{"formula": "Y3PdLiAg", "sg": "I4/mmm", "xc": "LDA", "remark": "doubtful: it includes the strain energy of another functional's geometry", "enthalpy of mixing ΔH_mix from the P4/mmm end members Y3PdAg2 and Y3PdLi2 [meV atom⁻¹]": -23.83}